Task: estimate the DFT-r2SCAN result for a neutral Sr vacancy in SrSnTe2 (space group P-3m1) (Sr-rich).
Answer: E_f 4.40 eV